First-principles data

compound  case  functional  remark  entropy of reaction at 298 K and 1 bar [J/(mol K)]  change in zero-point energy on reaction [kJ/mol]
the gas-phase reaction Hf(CH3O)(MeCp)2(CH3) + HOSiH2OSiH2OH → Hf(OSiH2OSiH2OH)(CH3O)(MeCp)(CH3) + MeCpH  second reactant: a molecular model of a pair of neighbouring silanols; surface modeled: silica; MeCpH: 1-methylcyclopentadiene  ωB97X-D3(BJ)  the new group bends back onto the metal, which a surface may not allow  -5.6  -2.3
gas-phase reaction Al(CH3)3 + cyclo[NHSiH2NHSiH2] → Al(cyclo[NSiH2NHSiH2])(CH3)2 + CH4  second reactant: a molecular model of a silazane ring of two Si; surface modeled: silicon nitride  ωB97X-D3(BJ)  a structure keeps a stray imaginary mode  -27.8  2.1
gas-phase reaction Hf(CH3O)3Cp + cyclo[OSiH2OSiH2OSiH2] → Hf(OSiH2OSiH2OSiH2OCH3)(CH3O)2Cp  second reactant: a molecular model of a siloxane ring of three Si; surface modeled: silica  ωB97X-D3(BJ)  the new group bends back onto the metal, which a surface may not allow; a species has a lower, rearranged form; the bond is only partly broken in the product  -199.7  8.5
gas-phase reaction MoO2Br2 + Si(OOH)(OSiH3)3 → MoO2(OOSi(OSiH3)3)Br + HBr  second reactant: a molecular model of a hydroperoxide; surface modeled: silica  ωB97X-D3(BJ)  the new group bends back onto the metal, which a surface may not allow  -66.6  -10.9
gas-phase oxidative addition of H2O to Co(CH2CHCH2)(CO)2 to form CoH(CH2CHCH2)(OH)(CO)2  -  ωB97X-D3(BJ)  a species has a lower, rearranged form  -155.2  4.8
gas-phase insertion pathway from MoCl4 + SiCl2 to Mo(SiCl3)Cl3  -  ωB97X-D3(BJ)  -  -171.8  6.5
gas-phase ligand exchange CoCp2 + AlH3 → CoHCp + AlH2Cp  -  ωB97X-D3(BJ)  -  59.6  2.5
gas-phase ligand exchange Ti(N(CH3)2)4 + SiH2Cl2 → Ti(N(CH3)2)3Cl + SiH2ClN(CH3)2  -  ωB97X-D3(BJ)  -  2.0  5.8
protonolysis reaction Rh(CH2CHCH2)3(g) + HCl(g) → Rh(CH2CHCH2)2Cl(g) + CH3CHCH2(g)  -  ωB97X-D3(BJ)  -  57.3  6.7
the gas-phase abstraction WCl5 + H → WCl4 + HCl  -  ωB97X-D3(BJ)  -  45.8  13.1
gas-phase ligand exchange between WF6 and Si2H6 to form WHF5 and SiH3SiH2F  -  ωB97X-D3(BJ)  -  53.4  1.6
gas-phase ligand exchange between VOCl3 and Zn(C2H5)2 to form VO(C2H5)Cl2 and Zn(C2H5)Cl  -  ωB97X-D3(BJ)  -  8.8  0.3
gas-phase reaction Si(CH3)3(N(CH3)2) + Si(NH2)4 → Si(CH3)3(NH2) + Si(NH2)3(N(CH3)2)  second reactant: a molecular model of an amino group; surface modeled: silicon nitride  ωB97X-D3(BJ)  -  15.2  -1.3
protonolysis reaction IrF6(g) + HCl(g) → IrClF5(g) + HF(g)  -  ωB97X-D3(BJ)  -  13.9  3.2
the gas-phase oxidative addition Rh(MeCp) + H2 → RhH2(MeCp)  -  ωB97X-D3(BJ)  -  -135.7  17.4
the gas-phase ligand exchange IrF6 + Al(CH3)2Cl → IrClF5 + Al(CH3)2F  -  ωB97X-D3(BJ)  -  18.4  -1.3